{"formula": "α-MoO3", "case": "gold replacing molybdenum", "xc": "G0W0@r2SCAN + r2SCAN+rVV10 relaxation energies", "remark": "spin-orbit coupling matters here, and is left out; less sure for a partly filled d or f shell; the host's gap is unsure; not converged with the cell's size; not checked against measurements", "acceptor ionization energy (-/0) [eV]": 2.18}
{"formula": "tetragonal BaTiO3", "sg": "P4mm, tetragonal", "case": "nickel replacing titanium", "xc": "r2SCAN with HSE06 band edges", "remark": "the perfect host is probably unstable at 0 K; less sure for a partly filled d or f shell; a lower state may be missing; the host's gap is unsure; this method missed its lab check", "(0/2+) charge transition level above the VBM [eV]": 0.41, "(0/2+) charge transition level below the CBM [eV]": 2.90}
{"formula": "Si2CN4", "sg": "Aea2, orthorhombic", "case": "palladium replacing carbon", "xc": "r2SCAN with HSE06 band edges", "remark": "less sure for a partly filled d or f shell; an unsure finite-size correction; the carriers may be the host's own; a charge may not be stable; the host's gap may be too narrow", "(3-/2-) charge transition level above the VBM [eV]": 4.51, "(3-/2-) charge transition level below the CBM [eV]": 1.26}
{"formula": "HfZrO4", "sg": "P21, monoclinic", "case": "chromium in an interstitial position, ordered alloy", "xc": "DD-RSH-CAM", "remark": "a lower state may be missing; less sure for a partly filled d or f shell; this method missed its lab check", "(0/+) charge transition level above the VBM [eV]": 5.42, "donor ionization energy (0/+) [eV]": 1.30}
{"formula": "α-Al2O3", "sg": "R-3c, rhombohedral", "case": "defect pair of an aluminum vacancy and chlorine replacing oxygen, ground-state configuration in each charge state", "xc": "HSE06", "remark": "not checked against measurements", "(2-/-) charge transition level above the VBM [eV]": 2.07, "pressure dependence of the (-1/-2) level above EV, d(ET − EV)/dP [meV/GPa]": 9, "pressure coefficient of EC − ε(-1/-2) [meV/GPa]": 43}
{"formula": "Ge4Se3S", "sg": "P-1, triclinic", "case": "bismuth replacing selenium, ordered alloy, Wyckoff position 2i, coordinated by 3 Ge at an average distance of 2.57 Å", "xc": "HSE06", "remark": "spin-orbit coupling matters here, and is left out; may be too deep; a charge may not be stable; a less sure level; not checked against measurements", "(0/+) charge transition level above the VBM [eV]": 0.27, "donor ionization energy (0/+) [eV]": 1.20}
{"formula": "quartz (SiO2)", "sg": "P3221, trigonal", "case": "defect pair of an oxygen vacancy and fluorine replacing oxygen, N↑ − N↓ equivalent to 1 μB at q = +2 and 0 μB at q = +1, higher-lying local minimum at q = +2", "xc": "DD-r2SCAN", "remark": "one charge is never the lowest (negative U); the pair isn't bound at some charges", "(+/2+) charge transition level above the VBM [eV]": 1.75, "(+/2+) charge transition level below the CBM [eV]": 8.84}
{"formula": "V-for-W substitution in freestanding monolayer 2H-WSe2", "xc": "dielectric-dependent range-separated hybrid r2SCAN", "remark": "a charge is only barely stable; such values missed their lab check", "(0/+) charge transition level above the VBM [eV]": 0.12, "donor ionization energy (0/+) [eV]": 2.46, "vacuum-aligned ε(+1/0) [eV]": -5.65}
{"formula": "MgO", "case": "chromium replacing magnesium, net spin moment: 3 μB for charge +1, 4 μB for charge 0", "xc": "r2SCAN", "remark": "this method missed its lab check", "(0/+) charge transition level above the VBM [eV]": 4.05, "donor ionization energy (0/+) [eV]": 1.64}
{"formula": "AlN", "case": "defect pair of hydrogen in an interstitial position and scandium replacing aluminum, net spin moment: 1 μB for charge 0, 0 μB for charge -1", "xc": "HISS", "remark": "one charge is never the lowest (negative U); this method missed its lab check", "acceptor ionization energy (-/0) [eV]": 2.42, "(-/0) charge transition level below the CBM [eV]": 4.19}
{"formula": "MgZn3Se4", "sg": "P-43m, cubic", "case": "rhenium replacing zinc, ordered alloy", "xc": "HSE06", "remark": "spin-orbit coupling matters here, and is left out; less sure for a partly filled d or f shell; a charge may not be stable; the host's gap may be too narrow", "(2+/3+) charge transition level above the VBM [eV]": 0.05, "(2+/3+) charge transition level below the CBM [eV]": 2.58}
{"formula": "interstitial H inside the layer of free-standing monolayer GaSe", "xc": "HSE06", "remark": "such values missed their lab check", "(-/+) charge transition level above the VBM [eV]": 1.63, "(-/+) charge transition level below the CBM [eV]": 1.22, "vacuum-aligned ε(+1/-1) [eV]": -4.68}
{"formula": "titanium occupying one molybdenum site in a single layer of 2H-MoS2 in vacuum with both in-plane lattice constants reduced by 2%", "xc": "dielectric-dependent range-separated hybrid r2SCAN", "remark": "such values missed their lab check", "(0/+) charge transition level above the VBM [eV]": 0.26, "donor ionization energy (0/+) [eV]": 2.76, "vacuum-aligned ε(+1/0) [eV]": -6.32, "acceptor ionization energy (-/0) [eV]": 1.17, "(-/0) charge transition level below the CBM [eV]": 1.85, "vacuum-aligned ε(0/-1) [eV]": -5.41}
{"formula": "InAl3P4", "sg": "P-43m, cubic", "case": "silicon in an interstitial position, ordered alloy", "xc": "G0W0@r2SCAN + r2SCAN relaxation energies", "remark": "a lower state may be missing; the guest may have taken a host atom's site; the host's gap may be too narrow; not converged with the cell's size; not checked against measurements", "(0/2+) charge transition level above the VBM [eV]": 1.32}
{"formula": "cubic diamond (C)", "case": "scandium substitutional, net spin moment: 0 μB for charge +1, 1 μB for charge 0", "xc": "HSE06", "remark": "the spin is unsure; may be a broken-symmetry spin state", "(0/+) charge transition level above the VBM [eV]": 0.79, "donor ionization energy (0/+) [eV]": 4.50}
{"formula": "ZnO", "case": "defect pair of an oxygen vacancy and magnesium replacing zinc, net spin moment: 1 μB for charge +1, 0 μB for charge 0", "xc": "DD-r2SCAN", "remark": "one charge is never the lowest (negative U); the pair isn't bound at some charges", "(0/+) charge transition level above the VBM [eV]": 2.06, "donor ionization energy (0/+) [eV]": 1.29}
{"formula": "β-Si3N4", "case": "defect pair of hydrogen in an interstitial position and titanium replacing silicon, N↑ − N↓ equivalent to 1 μB at q = -2 and 0 μB at q = -3, higher-lying local minimum at q = -2", "xc": "r2SCAN", "remark": "the pair isn't bound at some charges; this method missed its lab check", "(3-/2-) charge transition level above the VBM [eV]": 4.60, "(3-/2-) charge transition level below the CBM [eV]": 0.39}
{"formula": "Si", "case": "defect pair of iron in an interstitial position and a gold substitutional, ground-state configuration in each charge state", "xc": "DD-r2SCAN", "remark": "the spin is unsure", "(0/+) charge transition level above the VBM [eV]": 0.41, "pressure dependence of the (+1/0) level above EV, d(ET − EV)/dP [meV/GPa]": 0, "pressure coefficient of EC − ε(+1/0) [meV/GPa]": -17}
{"formula": "Ge4SeS3", "sg": "P-1, triclinic", "case": "iodine replacing selenium, ordered alloy", "xc": "DD-RSH-CAM", "remark": "this method missed its lab check", "(-/+) charge transition level above the VBM [eV]": 1.40, "(-/+) charge transition level below the CBM [eV]": 0.17}
{"formula": "HfO2", "sg": "Pca21", "case": "Sc on Hf's site next to Si on Hf's site, in its lowest form at each charge", "xc": "r2SCAN", "remark": "the pair may not be bound; not checked against measurements", "(3-/2-) charge transition level above the VBM [eV]": 4.57, "pressure dependence of the (-2/-3) level above EV, d(ET − EV)/dP [meV/GPa]": 36, "pressure coefficient of EC − ε(-2/-3) [meV/GPa]": -24}
{"formula": "Ge", "case": "defect pair of a nitrogen substitutional and an aluminum substitutional, net spin moment: 0 μB for charge 0, 1 μB for charge -1", "xc": "HSE06", "remark": "one charge is never the lowest (negative U)", "acceptor ionization energy (-/0) [eV]": 0.60, "(-/0) charge transition level below the CBM [eV]": 0.20}
{"formula": "BiSbTe3", "sg": "P2/m, monoclinic", "case": "tantalum in an interstitial position, ordered alloy", "xc": "G0W0@r2SCAN + r2SCAN+rVV10 relaxation energies", "remark": "an unsure finite-size correction; a lower state may be missing; spin-orbit coupling matters here, and is left out; less sure for a partly filled d or f shell; a charge may not be stable; not converged with the cell's size; not checked against measurements", "(3+/5+) charge transition level above the VBM [eV]": 0.14, "(2+/3+) charge transition level above the VBM [eV]": 0.38}
{"formula": "zinc-blende GaAs", "sg": "F-43m", "case": "Si on As's site next to a vacancy of Ga, net spin 0 μB at charge 0 and 1 μB at charge -1", "xc": "HISS", "remark": "it has rearranged away from the named sites; the same atoms are lower as another defect; one charge is never the lowest (negative U); this method missed its lab check", "acceptor ionization energy (-/0) [eV]": 0.59, "(-/0) charge transition level below the CBM [eV]": 1.12}
{"formula": "Aurivillius-phase SrBi2Ta2O9", "sg": "Cmc21", "case": "interstitial Cr", "xc": "HSE06", "remark": "a lower state may be missing; less sure for a partly filled d or f shell; the host's gap is unsure; this method missed its lab check", "(+/2+) charge transition level above the VBM [eV]": 3.13, "(+/2+) charge transition level below the CBM [eV]": 0.63}
{"formula": "α-Ga2O3", "sg": "R-3c, rhombohedral", "case": "phosphorus replacing oxygen", "xc": "DD-RSH-CAM", "remark": "the host's gap may be too wide; this method missed its lab check", "(3+/5+) charge transition level above the VBM [eV]": 3.59, "(3+/5+) charge transition level below the CBM [eV]": 2.30}
{"formula": "Al2SbAs", "sg": "P-4m2, tetragonal", "case": "fluorine in an interstitial position, ordered alloy", "xc": "HSE06", "remark": "not converged with the cell's size; a lower state may be missing; spin-orbit coupling matters here, and is left out; a charge may not be stable; this method missed its lab check", "(0/+) charge transition level above the VBM [eV]": 0.17, "donor ionization energy (0/+) [eV]": 1.17, "acceptor ionization energy (-/0) [eV]": 0.26, "(-/0) charge transition level below the CBM [eV]": 1.08}
{"formula": "GaAl3P4", "sg": "P-43m, cubic", "case": "arsenic in an interstitial position, ordered alloy", "xc": "r2SCAN with HSE06 band edges", "remark": "a lower state may be missing", "(-/+) charge transition level above the VBM [eV]": 1.54, "(-/+) charge transition level below the CBM [eV]": 0.77}
{"formula": "Zn4SeS3", "sg": "P-43m, cubic", "case": "erbium replacing zinc, ordered alloy", "xc": "G0W0@r2SCAN + r2SCAN relaxation energies", "remark": "a charge may not be stable; the host's gap may be too narrow; the carriers may be the host's own; not converged with the cell's size; not checked against measurements; 4f levels left out", "(-/+) charge transition level above the VBM [eV]": 3.28}
{"formula": "Sb atom dissolved interstitially in amorphous AlN", "case": "energetically preferred site of each cell, arithmetic mean over cells", "xc": "PBEsol on r2SCAN geometries", "remark": "not checked against measurements; a learned potential made the glass; inside a band", "(2+/3+) charge transition level above the VBM [eV]": -0.07}
{"formula": "wurtzite BeO", "sg": "P63mc", "case": "B on Be's site next to interstitial H, in its lowest form at each charge", "xc": "HSE06", "remark": "not checked against measurements", "(2-/0) charge transition level above the VBM [eV]": 7.63, "pressure dependence of the (0/-2) level above EV, d(ET − EV)/dP [meV/GPa]": 37, "pressure coefficient of EC − ε(0/-2) [meV/GPa]": 13}
{"formula": "anatase TiO2", "sg": "I41/amd, tetragonal", "case": "nitrogen replacing oxygen, N↑ − N↓ equivalent to 2 μB at q = +3 and 1 μB at q = +2, higher-lying local minimum at q = +2", "xc": "HISS", "remark": "one charge is never the lowest (negative U); this method missed its lab check", "(2+/3+) charge transition level above the VBM [eV]": 2.64, "(2+/3+) charge transition level below the CBM [eV]": 1.83}
{"formula": "Sn atom dissolved interstitially in amorphous HfO2", "case": "energetically preferred site of each cell, arithmetic mean over cells", "xc": "r2SCAN", "remark": "not checked against measurements; a learned potential made the glass", "(2+/4+) charge transition level above the VBM [eV]": 1.56}